Simulation summary

Compound & Space group & System & Theory & Remark & Result \\
\hline
Hf$_{2}$PtS$_{3}$Se$_{3}$ & #8 & two-dimensional crystal, 2 layers & r2SCAN+D3(BJ) & - & hole mass (harmonic mean over directions) 0.288 m_e \\
half-Heusler TaCoSn & F-43m & - & PBEsol & - & hole mass (harmonic mean over directions) 1.218 m_e; shear modulus (Hill average) 92.79 GPa; Young's modulus (Hill average) 237.9 GPa; elastic constant C11 333.0 GPa; elastic constant C12 106.6 GPa \\
CsRbBr$_{2}$F$_{2}$ & #107 & - & PBEsol & doubtful & hole mass (harmonic mean over directions) 2.434 m_e \\
Cs2SnCl2At2 & I4/mmm & - & r2SCAN+D3(BJ)-ATM & - & hole mass (harmonic mean over directions) 0.307 m_e \\
anti-Ruddlesden-Popper Sr$_{4}$Sb$_{2}$O & #139 & - & MS-PBEl & - & hole mass (harmonic mean over directions) 0.312 m_e \\
Sn$_{2}$PtS$_{4}$Se$_{2}$ & #8 & two-dimensional crystal, 1 layer & rVV10 & - & hole mass (harmonic mean over directions) 0.411 m_e \\
BaCa$_{2}$MgSi$_{2}$O$_{8}$ & #147 & - & AM05 & doubtful & hole mass (harmonic mean over directions) 3.480 m_e \\
Sn3GeS4Se4 & P222 & - & r2SCAN+D3(BJ) & - & hole mass (harmonic mean over directions) 2.831 m_e; energy of mixing from SnSSe and GeSSe in the Pccm structure 7.293 meV/atom \\
Zn$_{4}$SeTe$_{2}$S & #8 & - & BEEF-vdW & - & hole mass (harmonic mean over directions) 0.258 m_e; energy of mixing from Zn4SeTe3 and Zn4SeS3 in the Cm structure 31.86 meV/atom \\
CsMgBi & #129 & - & r2SCAN & - & hole mass (harmonic mean over directions) 0.447 m_e; shear modulus (Hill average) 10.92 GPa; Young's modulus (Hill average) 27.12 GPa; elastic constant C11 43.45 GPa; elastic constant C12 5.79 GPa \\
Sc2Te3 & R-3c & - & r2SCAN & - & hole mass (harmonic mean over directions) 0.188 m_e; shear modulus (Hill average) 26.31 GPa; Young's modulus (Hill average) 67.53 GPa; elastic constant C11 80.19 GPa; elastic constant C12 32.50 GPa; elastic constant C13 39.06 GPa \\
SnInS$_{2}$Br & #11 & - & r2SCAN+rVV10 & doubtful & hole mass (harmonic mean over directions) 1.575 m_e \\